| compound | symmetry | system | lab value | functional | remark | result |
|---|---|---|---|---|---|---|
| TiSi | P4/mmm | - | TiSi (Pnma): density 4.21 g/cm³ (X-ray) | r²SCAN | - | crystallographic density D_x 4.409 g/cc; average nearest-neighbor distance 2.718 angstrom; a-axis length 2.739 angstrom; lattice parameter c 3.812 angstrom; ⟨d_NN⟩ (Si site, 12-fold coordination) 2.725 angstrom |
| NaCu7O4 | C2/m, No. 12 | - | - | r²SCAN | - | crystallographic density D_x 5.410 g/cc; average nearest-neighbor distance 1.862 angstrom; a-axis length 6.245 angstrom; length of lattice vector b 5.983 angstrom; lattice parameter c 8.763 angstrom; ∠(a, c) of the conventional cell 94.45 deg |
| LaCu2Si | Cmcm, No. 63 | - | - | r²SCAN | - | crystallographic density D_x 6.631 g/cc; average nearest-neighbor distance 2.572 angstrom; a-axis length 3.988 angstrom; length of lattice vector b 11.13 angstrom; lattice parameter c 6.636 angstrom; ⟨d_NN⟩ (La site, 17-fold coordination) 3.359 angstrom |
| TiZr5N5 | C2/m, No. 12 | - | - | r²SCAN | - | crystallographic density D_x 6.808 g/cc; average nearest-neighbor distance 2.215 angstrom; a-axis length 10.12 angstrom; length of lattice vector b 4.569 angstrom; lattice parameter c 6.400 angstrom; ∠(a, c) of the conventional cell 108.8 deg |
| Yb3InC | Pm-3m | - | - | r²SCAN | - | crystallographic density D_x 8.701 g/cc |
| La3YAl2O9 | P3m1, No. 156 | - | - | HSE06 | - | crystallographic density D_x 5.770 g/cc; average nearest-neighbor distance 2.159 angstrom; a-axis length 3.664 angstrom; lattice parameter c 17.41 angstrom; ⟨d_NN⟩ (Al site, 4-fold coordination) 2.035 angstrom |
| Mg2SnHg2S5 | R3m, No. 160 | - | - | r²SCAN | - | crystallographic density D_x 5.941 g/cc; average nearest-neighbor distance 2.687 angstrom; a-axis length 3.846 angstrom; lattice parameter c 47.70 angstrom; ⟨d_NN⟩ (S site, 6-fold coordination) 2.734 angstrom |
| Al3Se4 | R-3m, No. 166 | - | - | r2SCAN+D3(BJ) | - | crystallographic density D_x 4.500 g/cc; average nearest-neighbor distance 2.508 angstrom; a-axis length 3.704 angstrom; lattice parameter c 36.98 angstrom; ⟨d_NN⟩ (Al site, 6-fold coordination) 2.625 angstrom |
| AuBi2F8 | C2/m, No. 12 | - | - | PBEsol | - | crystallographic density D_x 8.181 g/cc; average nearest-neighbor distance 2.290 angstrom; a-axis length 15.20 angstrom; length of lattice vector b 3.583 angstrom; lattice parameter c 5.955 angstrom; ∠(a, c) of the conventional cell 106.3 deg |
| MoIrCu4 | F-43m, No. 216 | - | - | r²SCAN | - | crystallographic density D_x 12.20 g/cc; average nearest-neighbor distance 2.488 angstrom; a-axis length 6.660 angstrom; ⟨d_NN⟩ (Mo site, 16-fold coordination) 2.792 angstrom |
| CdNi5 | P-62m, No. 189 | - | - | PBEsol | - | crystallographic density D_x 9.488 g/cc; average nearest-neighbor distance 2.472 angstrom; a-axis length 4.478 angstrom; lattice parameter c 4.090 angstrom; ⟨d_NN⟩ (Cd site, 12-fold coordination) 2.621 angstrom |
| Ca2Ag3Ga | R-3m, No. 166 | - | - | r²SCAN | - | crystallographic density D_x 6.122 g/cc; average nearest-neighbor distance 2.961 angstrom; a-axis length 5.712 angstrom; lattice parameter c 13.64 angstrom; ⟨d_NN⟩ (Ag site, 12-fold coordination) 3.077 angstrom |
| Te2Se | P-3m1, No. 164 | - | - | r2SCAN+D3(BJ) | - | crystallographic density D_x 6.561 g/cc; average nearest-neighbor distance 3.046 angstrom; a-axis length 4.162 angstrom; lattice parameter c 5.639 angstrom; shortest interatomic distance involving Te 3.042 angstrom |
| Zr2SeS | P-3m1 | - | - | r²SCAN | - | crystallographic density D_x 6.473 g/cc; average nearest-neighbor distance 2.692 angstrom; a-axis length 3.461 angstrom; lattice parameter c 29.02 angstrom; ⟨d_NN⟩ (Zr site, 6-fold coordination) 2.699 angstrom |
| Zr3SSe5 | Cm | - | - | r2SCAN+rVV10 | - | crystallographic density D_x 5.118 g/cc; average nearest-neighbor distance 2.645 angstrom; a-axis length 13.93 angstrom; length of lattice vector b 3.771 angstrom; lattice parameter c 8.977 angstrom; ∠(a, c) of the conventional cell 105.4 deg |
| Mg2Pb3GeSn2Te8 | C2/m, No. 12 | - | - | HSE06 | - | crystallographic density D_x 6.716 g/cc; average nearest-neighbor distance 3.085 angstrom; a-axis length 15.33 angstrom; length of lattice vector b 8.887 angstrom; lattice parameter c 8.874 angstrom; ∠(a, c) of the conventional cell 125.1 deg |
| Ni3In2 | Fddd | - | - | r²SCAN | - | crystallographic density D_x 9.096 g/cc; average nearest-neighbor distance 2.527 angstrom; a-axis length 2.843 angstrom; length of lattice vector b 8.965 angstrom; lattice parameter c 23.25 angstrom; ⟨d_NN⟩ (Ni site, 8-fold coordination) 2.643 angstrom |
| MnGa4 | Im-3m, No. 229 | +2% (110) biaxial strain | - | PBEsol | not the ground state | crystallographic density D_x 6.438 g/cc; average nearest-neighbor distance 2.405 angstrom; minimum first-shell coordination distance d_min of Mn 2.385 angstrom; maximum first-shell Mn–neighbour separation r_max 2.434 angstrom; out-of-plane strain ε_⊥ for the (110) orientation -1.133 % |
| CoPt5 | P4/mmm | - | - | PBEsol | - | crystallographic density D_x 19.98 g/cc; average nearest-neighbor distance 2.664 angstrom; a-axis length 2.727 angstrom; lattice parameter c 11.56 angstrom; ⟨d_NN⟩ (Pt site, 12-fold coordination) 2.744 angstrom |
| MgZrN2 | P3m1, No. 156 | - | - | r²SCAN | - | crystallographic density D_x 4.691 g/cc; average nearest-neighbor distance 2.085 angstrom; a-axis length 3.283 angstrom; lattice parameter c 5.444 angstrom; ⟨d_NN⟩ (Mg site, 4-fold coordination) 2.128 angstrom |
| CaCdTi4O8 | Amm2, No. 38 | - | - | r²SCAN | - | crystallographic density D_x 5.256 g/cc; average nearest-neighbor distance 2.049 angstrom; a-axis length 10.10 angstrom; length of lattice vector b 3.046 angstrom; lattice parameter c 9.692 angstrom; ⟨d_NN⟩ (Cd site, 6-fold coordination) 2.334 angstrom |
| PbZrSn2O7 | P21/m | - | - | HSE06 | - | crystallographic density D_x 6.816 g/cc; average nearest-neighbor distance 2.038 angstrom; a-axis length 6.983 angstrom; length of lattice vector b 3.986 angstrom; lattice parameter c 11.47 angstrom; ∠(a, c) of the conventional cell 98.67 deg |
| HfIr3 | Pm-3m | - | - | r²SCAN | doubtful | crystallographic density D_x 20.47 g/cc |
| CaTiAs2O8 | C2/m, No. 12 | - | - | HSE06 | - | crystallographic density D_x 3.796 g/cc; average nearest-neighbor distance 1.753 angstrom; a-axis length 8.233 angstrom; length of lattice vector b 5.482 angstrom; lattice parameter c 7.092 angstrom; ∠(a, c) of the conventional cell 90.68 deg |
| antiperovskite Sr3SnO | Pm-3m | -1% biaxial strain in the (001) plane | unstrained Sr3SnO (perovskite type, Pm-3m): density 4.78 g/cm³ | r²SCAN | - | crystallographic density D_x 4.896 g/cc; average nearest-neighbor distance 2.770 angstrom; minimum first-shell coordination distance d_min of Sn 3.607 angstrom; maximum first-shell Sn–neighbour separation r_max 3.636 angstrom; out-of-plane strain ε_⊥ for the (001) orientation 0.548 % |
| Pb5Bi2O2 | P4/mmm | - | - | r²SCAN | - | crystallographic density D_x 10.10 g/cc; average nearest-neighbor distance 2.708 angstrom; a-axis length 4.996 angstrom; lattice parameter c 9.793 angstrom; ⟨d_NN⟩ (Pb site, 2-fold coordination) 2.505 angstrom |
| Ba3Pd2P4 | C2/m, No. 12 | - | - | PBEsol | - | crystallographic density D_x 5.985 g/cc; average nearest-neighbor distance 2.659 angstrom; a-axis length 11.77 angstrom; length of lattice vector b 4.164 angstrom; lattice parameter c 8.499 angstrom; ∠(a, c) of the conventional cell 93.78 deg |
| MgHg3Se2Te2 | P3m1 | - | - | r²SCAN | - | crystallographic density D_x 6.711 g/cc; average nearest-neighbor distance 2.725 angstrom; a-axis length 4.496 angstrom; lattice parameter c 14.69 angstrom; ⟨d_NN⟩ (Hg site, 4-fold coordination) 2.749 angstrom |
| Zr2Ti2Fe2As3 | P1, No. 1 | - | - | r²SCAN | - | crystallographic density D_x 7.381 g/cc; average nearest-neighbor distance 2.526 angstrom; a-axis length 6.794 angstrom; length of lattice vector b 7.189 angstrom; lattice parameter c 7.490 angstrom |
| LiIn7 | Fm-3m, No. 225 | - | - | r²SCAN | - | crystallographic density D_x 6.781 g/cc; average nearest-neighbor distance 3.274 angstrom; a-axis length 9.260 angstrom; ⟨d_NN⟩ (Li site, 12-fold coordination) 3.274 angstrom |
| V3MoAl2C2 | P3m1, No. 156 | - | - | PBEsol | - | crystallographic density D_x 5.599 g/cc; average nearest-neighbor distance 2.197 angstrom; a-axis length 2.921 angstrom; lattice parameter c 13.12 angstrom; ⟨d_NN⟩ (Mo site, 3-fold coordination) 2.089 angstrom |
| ZrTaCoNi3 | Cm, No. 8 | Cm-type order, 42% pairs of dissimilar atoms | - | r²SCAN | - | crystallographic density D_x 10.70 g/cc; average nearest-neighbor distance 2.507 angstrom; a-axis length 8.334 angstrom; length of lattice vector b 4.802 angstrom; lattice parameter c 8.336 angstrom; ∠(a, c) of the conventional cell 109.3 deg |